Calculated properties

BEEF-vdW gives iron incorporated on the ruthenium sublattice in Al4 Cu2 Ir2 Ru1 (C2, No. 5) (1 of 4 replaced) a DOS within ~0.4 eV of EF of 0.619 states/eV per atom, a spin polarization near EF of -1.59 %, a total spin magnetic moment of the cell of 3.688 μ_B and a highest spin moment of any atom of 2.101 μ_B.
r2SCAN+SOC predicts that calcium incorporated on the magnesium sublattice in Cu4 La2 Mg1 Si3 (P-4m2, No. 115) (1 of 4 replaced) has a DOS within ~0.4 eV of EF of 0.419 states/eV per atom.
HISS predicts that C1 Nb4 O8 Sr2 Ta1 (Fmm2, No. 42) (middle dopant pair) has a DOS within ~0.4 eV of EF of 0.112 states/eV per atom.
HSEsol gives a neutral Sb-on-Ta antisite in Ta6GaSb (Pm-3) (32-atom cell) a DOS within ~0.4 eV of EF of 0.554 states/eV per atom.